Formula & Case & Theory & Remark & Result \\
\hline
reaction MoCp(CO)2(NO)* → MoCp(CO)2* + NO* on Mo(321) precovered with 6.6 CO per nm² & A = 1.67 nm² & RPBE//rev-vdW-DF2 & the saddle has no imaginary mode on a rigid slab; the layer rearranges into a higher form than its reference, and a lower one may exist & activation barrier from the adsorbed reactant 0.58 eV; energy of the transition state relative to the gas-phase reactant -0.92 eV \\
reaction NiCp2* → Ni(Cp)* + (Cp)* on Ni/Si-terminated NiSi(111) precovered with 7.8 Ni per nm² & A = 1.54 nm² & rev-vdW-DF2 & this method missed its lab check on clean surfaces' barriers; an adsorbate's ring lies on the surface, and has nearly left its metal & activation barrier from the adsorbed reactant 0.05 eV \\